| crystal | case | method | remark | result |
|---|---|---|---|---|
| amorphous InGaZnO4 of low density (5.24 g/cm³) | Zn atom (with a share of the trapped electrons; neighbours O at 2.01, 2.02 and 2.03 Å; nearest metal Zn at 2.56 Å; 1.86 Å from the defect) at an O vacancy holding one H (charge -1; as H on metal; the missing O was bonded to 1 In and 2 Zn; nearest metals In at 1.7 Å, Zn at 1.8 Å, Zn at 1.9 Å, Zn at 2.5 Å and Zn at 3.2 Å) | HSE06 ΔSCF on r²SCAN geometries | not checked against measurements; a learned potential made the glass; metals trap two of the electrons, and in HSE06 such forms are almost never as stable as charge +1; without the cell's charged background, about 0.2 eV higher per unit of positive charge | Zn 2p chemical shift in binding energy, referenced to the average of all Zn sites in the defect-free film 0.12 eV |
| amorphous oxide with a metal composition of In:Ga:Zn = 1:1:2 | Zn atom (neighbours O at 1.89, 1.91 and 1.98 Å; H at 1.67 Å; nearest metal Zn at 3.06 Å; 1.67 Å from the defect) at interstitial H (charge -1; as H on metal; nearest metals Zn at 1.7 Å, In at 1.9 Å, Zn at 2.7 Å, Ga at 2.9 Å and Zn at 3.4 Å) | LAK ΔSCF on r²SCAN geometries | not checked against measurements; a learned potential made the glass; usually not the lowest form at this charge; includes a lasting rearrangement of the glass; without the cell's charged background, about 0.2 eV higher per unit of positive charge | Zn 2p chemical shift in binding energy, referenced to the average of all Zn sites in the defect-free film -0.10 eV |
| amorphous oxide with a metal composition of In:Ga:Zn = 5:1:3 | Zn atom (with a share of the trapped electrons; neighbours O at 1.93, 2.13 and 2.35 Å; nearest metal In at 2.79 Å; 1.62 Å from the defect) at an O vacancy (charge 0; the missing O was bonded to 3 In and 1 Zn; nearest metals Zn at 1.6 Å, In at 2.0 Å, In at 2.2 Å, In at 2.4 Å and In at 3.6 Å) | LAK ΔSCF on r²SCAN geometries | not checked against measurements; a learned potential made the glass; it may ionize in a larger cell | Zn 2p chemical shift in binding energy, referenced to the average of all Zn sites in the defect-free film 0.14 eV |
| gallium zinc oxide (amorphous, 1 Ga per 5 Zn) | nearest metal to an H on metal at an O vacancy holding one H (charge -1; with two electrons trapped on metals) | LAK ΔSCF on r²SCAN geometries | not checked against measurements; a learned potential made the glass; without the cell's charged background, about 0.2 eV higher per unit of positive charge; some sites may ionize in a larger cell; most sites are probably less stable than at charge +1 | Zn 2p BE shift vs. the defect-free film's Zn mean (average of 5 Zn sites) 0.06 eV; ΔE_B(Zn 2p) relative to the Zn average in the defect-free film (minimum of 5 Zn sites) -0.31 eV; Zn 2p core-level shift (CLS) from the mean Zn 2p BE of the defect-free film, maximum across the 5 sites that are Zn 0.46 eV |
| amorphous oxide with a metal composition of In:Ga:Zn = 3:1:1 | Zn atom (neighbours O at 1.94, 2.01 and 2.05 Å; H at 1.64 Å; nearest metal In at 3.10 Å; 1.64 Å from the defect) at an O vacancy holding one H (charge -1; as H on metal; the missing O was bonded to 2 In and 2 Zn; nearest metals Ga at 1.6 Å, In at 1.6 Å, Zn at 2.1 Å, Ga at 3.2 Å and Zn at 3.4 Å) | r²SCAN ΔSCF | not checked against measurements; a learned potential made the glass; it may ionize in a larger cell; metals trap two of the electrons, and in HSE06 such forms are almost never as stable as charge +1; without the cell's charged background, about 0.2 eV higher per unit of positive charge | Zn 2p chemical shift in binding energy, referenced to the average of all Zn sites in the defect-free film -0.19 eV |
| amorphous oxide with a metal composition of In:Ga:Zn = 3:1:2 | Zn atom (neighbours O at 2.05, 2.11, 2.18, 2.23 and 2.26 Å; H at 1.80 Å; nearest metal Zn at 2.86 Å; 1.77 Å from the defect) at an O vacancy holding one H (charge +1; as H on metal; the missing O was bonded to 2 In and 2 Zn; nearest metals Zn at 1.8 Å, In at 2.1 Å, In at 2.5 Å, Zn at 2.6 Å and In at 3.1 Å) | HSE06 ΔSCF on r²SCAN geometries | not checked against measurements; a learned potential made the glass; without the cell's charged background, about 0.2 eV higher per unit of positive charge | Zn 2p chemical shift in binding energy, referenced to the average of all Zn sites in the defect-free film 0.29 eV |
| amorphous In-Zn oxide (In:Zn = 1:5) | Zn atom (with a share of the trapped electrons; neighbours O at 1.91, 1.98 and 2.00 Å; nearest metal Zn at 2.46 Å; 4.1 Å from the defect) at interstitial H (charge -1; as a hydroxyl; nearest metals Zn at 2.4 Å, Zn at 2.5 Å, Zn at 2.5 Å, Zn at 2.5 Å and Zn at 2.6 Å) | LAK ΔSCF on r²SCAN geometries | not checked against measurements; a learned potential made the glass; it may ionize in a larger cell; metals trap two of the electrons, and in HSE06 such forms are almost never as stable as charge +1; without the cell's charged background, about 0.2 eV higher per unit of positive charge | Zn 2p chemical shift in binding energy, referenced to the average of all Zn sites in the defect-free film -0.30 eV |
| amorphous oxide with a metal composition of In:Ga:Zn = 2:1:1 | Zn atom (neighbours O at 1.88, 2.04, 2.18 and 2.21 Å; H at 1.93 Å; nearest metal Ga at 2.85 Å; 1.93 Å from the defect) at an O vacancy holding one H (charge +1; as H on metal; the missing O was bonded to 2 In and 2 Zn; nearest metals Zn at 2.0 Å, In at 2.2 Å, In at 2.2 Å, Zn at 2.5 Å and Zn at 3.5 Å) | LAK ΔSCF on r²SCAN geometries | not checked against measurements; a learned potential made the glass; without the cell's charged background, about 0.2 eV higher per unit of positive charge | Zn 2p chemical shift in binding energy, referenced to the average of all Zn sites in the defect-free film 0.60 eV |
| amorphous oxide with a metal composition of In:Ga:Zn = 1:2:1 | Zn atom (neighbours O at 2.06, 2.10, 2.12 and 2.41 Å; H at 1.55 Å; nearest metal In at 2.88 Å; 1.55 Å from the defect) at interstitial H (charge -1; as H on metal; nearest metals Zn at 1.5 Å, Ga at 2.1 Å, In at 3.3 Å, Zn at 3.4 Å and Ga at 3.5 Å) | HSE06 ΔSCF on r²SCAN geometries | not checked against measurements; a learned potential made the glass; usually not the lowest form at this charge; includes a lasting rearrangement of the glass; without the cell's charged background, about 0.2 eV higher per unit of positive charge | Zn 2p chemical shift in binding energy, referenced to the average of all Zn sites in the defect-free film 0.14 eV |
| indium zinc oxide (amorphous, 1 In per 3 Zn) | nearest metal to an H on metal at an O vacancy holding one H (charge +1) | LAK ΔSCF on r²SCAN geometries | not checked against measurements; a learned potential made the glass; without the cell's charged background, about 0.2 eV higher per unit of positive charge; some sites aren't minima in HSE06; some sites include a lasting rearrangement of the glass | Zn 2p BE shift vs. the defect-free film's Zn mean (average of 12 Zn sites) 0.35 eV; ΔE_B(Zn 2p) relative to the Zn average in the defect-free film (minimum of 12 Zn sites) 0.02 eV; Zn 2p core-level shift (CLS) from the mean Zn 2p BE of the defect-free film, maximum across the 12 sites that are Zn 1.06 eV |
| ZnO | sulfur–vacancy complex (S_O–V_O), charge +2, atom: Zn with 2 O at 1.87 Å and 1 S at 2.21 Å, 2.2 Å from the defect | HSE06 ΔSCF on r²SCAN geometries | such values missed their lab check, which had only other elements | ΔE_B(Zn 2p) relative to the perfect crystal 1.87 eV |
| rutile (TiO2) | zinc on the titanium site (Zn_Ti), charge 0, atom: Zn with 5 O at 1.97 to 2.04 Å, part of the defect | HSE06 ΔSCF on r²SCAN geometries | such values missed their lab check, which had only other elements | Zn 2p binding energy minus that of zinc substituting for titanium in charge state -2 0.38 eV |
| amorphous oxide with a metal composition of In:Ga:Zn = 1:3:6 | Zn atom (with a share of the trapped electrons; neighbours O at 1.99, 2.13 and 2.22 Å; nearest metal Zn at 2.51 Å; 2.69 Å from the defect) at interstitial H (charge -1; as a hydroxyl; nearest metals Zn at 2.5 Å, Zn at 2.6 Å, Zn at 2.7 Å, Ga at 2.8 Å and Ga at 2.8 Å) | HSE06 ΔSCF on r²SCAN geometries | not checked against measurements; a learned potential made the glass; metals trap two of the electrons, and in HSE06 such forms are almost never as stable as charge +1; without the cell's charged background, about 0.2 eV higher per unit of positive charge | Zn 2p chemical shift in binding energy, referenced to the average of all Zn sites in the defect-free film 0.41 eV |
| amorphous oxide with a metal composition of In:Ga:Zn = 2:1:2 | Zn atom (neighbours O at 1.94, 2.06 and 2.12 Å; H at 1.54 Å; nearest metal Zn at 2.95 Å; 1.54 Å from the defect) at interstitial H (charge -1; as H on metal; nearest metals Zn at 1.5 Å, Zn at 1.9 Å, Zn at 2.3 Å, In at 2.7 Å and Zn at 3.3 Å) | LAK ΔSCF on r²SCAN geometries | not checked against measurements; a learned potential made the glass; usually not the lowest form at this charge; includes a lasting rearrangement of the glass; without the cell's charged background, about 0.2 eV higher per unit of positive charge | Zn 2p chemical shift in binding energy, referenced to the average of all Zn sites in the defect-free film 0.13 eV |